InMnO3 in P63/mmc; RPBE (remark: not the ground state); net moment 0.8 μB per atom
iron(II) bromide, 2D sheet, parallel bilayer, Br-on-Fe stacking; rev-vdW-DF2; net moment 1.3 μB per atom
ErThAu2 in Pmma, 1/1 SL; PBEsol; net moment 0.6 μB per atom
FeCo2BSn in P4/mmm; PBEsol; net moment 0.3 μB per atom
FeRuSiP in Pm, 1/1 SL; PBEsol; net moment 0.1 μB per atom
FeCoPt4Ni2 in Pmmm, 1/1 SL; PBEsol; net moment 0.9 μB per atom
Fe2NiB3 in Cmcm; LDA; net moment 0.2 μB per atom
LaCeCl6 in P-6; WC; net moment 0.1 μB per atom
CuNiMnIn in P4/mmm, 2/2 SL; PBEsol; net moment 1.0 μB per atom
MnCdPI in P3m1; LDA; net moment 0.9 μB per atom
Co2AuZn in C2/m; LDA; net moment 0.7 μB per atom
vanadium disulfide, 2D sheet; LDA; net moment 0.1 μB per atom
HfCrCN in P3m1; PW91 (remark: not the ground state); net moment 0.4 μB per atom
TiWCo4 in F-43m; PBE; net moment 0.3 μB per atom
AlVSe2S2 in Pm, 1 + 1 superlattice; PBE+D3(BJ); net moment 0.0 μB per atom
ZrAlFe4 in F-43m, 1/1 SL; PBEsol; net moment 1.0 μB per atom
SbAsFeGaO6 in R3, 1/1 SL; HSE03 (remark: not the ground state); net moment 0.5 μB per atom
Co2AgZn in C2/m; LDA; net moment 0.6 μB per atom
2H-barium manganite in P63/mmc; WC (remark: not the ground state); net moment 0.6 μB per atom
ZrCrCN in P3m1; PW91; net moment 0.4 μB per atom
Cd2MnNiS4 in P3m1, 2/2 SL; PBE; net moment 0.8 μB per atom
In2MnAlO6 in P-3m1, 2 + 2 superlattice; PBEsol; net moment 0.4 μB per atom
TiWCo4Al2 in P4/mmm, 2/2 SL; rSCAN; net moment 0.5 μB per atom
FeCoPt3PdNi2 in Pmm2, 1/1 SL; PBEsol; net moment 1.0 μB per atom
BaSrMnWO6 in R-3m, 2/2 SL; RPBE; net moment 0.5 μB per atom
CoCu in P4/nmm, 2/2 SL; LDA (VWN); net moment 0.7 μB per atom
MoVS2TeSe in P3m1, 1/1 SL; PBE+D3(BJ); net moment 0.1 μB per atom
VAsBr, sheet; HSE06; net moment 0.3 μB per atom
NiPd in P-6m2, 1/1 SL; PBEsol (remark: doubtful); net moment 0.5 μB per atom
FeCoB2 in Pmn21; PBE; net moment 0.3 μB per atom
CrSe2, sheet, two layers, turned 180°, Se over Se; HSE06; net moment 0.8 μB per atom
A-gadolinium oxide; PBEsol; net moment 2.8 μB per atom